{"compound": "trigonal Be2YNbSiGe", "space_group": "P3m1, no. 156", "system": "SL with (m, n) = (1, 1)", "method": "DFT-PBE", "density of states N(E) averaged over approximately EF ± 0.4 eV [states/eV per atom]": 0.247}
{"compound": "Sc2ZrAs2SeS", "space_group": "Pmm2", "system": "2 + 2 superlattice", "method": "DFT-PBEsol", "volume per atom [Å³ per atom]": 21.3}
{"compound": "trigonal Ga2AlInN2As2", "space_group": "P3m1, no. 156", "system": "SL with (m, n) = (1, 1)", "method": "WC", "density of states N(E) averaged over approximately EF ± 0.4 eV [states/eV per atom]": 0.220}
{"compound": "MnFeS2O8", "space_group": "Amm2", "system": "2 + 2 superlattice", "method": "LDA+U", "highest spin moment of any atom [μ_B]": 4.650}